* Hg1 P2 Pb1 Se6 (P2_1): r2SCANh enthalpy of formation -0.31 eV atom⁻¹
* rock-salt terbium monoselenide (Fm-3m): DFT-r2SCAN enthalpy of formation -2.03 eV atom⁻¹
* Au3 Rb1 (P-62m): DFT-r2SCAN enthalpy of formation -0.24 eV atom⁻¹
* antimony sulfoiodide (F-43m): r2SCAN+rVV10 enthalpy of formation -0.32 eV atom⁻¹ [experiment: SbSI (phase not stated): formation enthalpy -25.4 kcal/mol (vapour pressure measurement)]